Calculated properties

ThHfSi2O8 (space group I-4m2) / r2SCAN / ΔHf -3.47 eV atom⁻¹
CsPdSe (space group #14) / r2SCANh / ΔHf -0.88 eV atom⁻¹
LiMgVO4 (space group #82) / PBE0 / ΔHf -2.54 eV atom⁻¹
LaInSe2 (space group #166) / r2SCAN+rVV10 / ΔHf -1.53 eV atom⁻¹
Co2MnN3 (space group Imm2) / r2SCAN / ΔHf -0.11 eV atom⁻¹
Ag2CdSnSeS3 (space group Cm) / r2SCAN+rVV10 / ΔHf -0.42 eV atom⁻¹
BaCuGeO (space group P4/nmm) / r2SCAN+rVV10 / ΔHf -1.39 eV atom⁻¹
Zn11SnTe8Se4 (space group #1) / r2SCAN+rVV10 / ΔHf -0.54 eV atom⁻¹
ordered Sc0.5Al0.5ZrN (space group #194) / r2SCAN / ΔHf -1.50 eV atom⁻¹
Y2MgTe4 (space group #62) / r2SCAN+rVV10 / ΔHf -1.46 eV atom⁻¹
Cu16CdGa15Se16S15At (space group P1) / PBEsol / ΔHf -0.49 eV atom⁻¹
cuprous aluminum tetrabromide (space group #112) / r2SCAN+rVV10 / ΔHf -0.96 eV atom⁻¹